{"formula": "Cd3Sn3WO12", "sg": "R3, No. 146", "case": "neutral O vacancy (V(O)) (site 1 of 4), supercell size: 38 atoms, reference: pure elements", "xc": "GGA-PBEsol", "ΔE_f [eV]": 2.65}
{"formula": "Ag4Zn2Ga5", "sg": "C2/m, No. 12", "xc": "r²SCAN+SOC", "remark": "doubtful: it includes the strain energy of another functional's geometry", "formation energy per atom [eV per atom]": 0.04}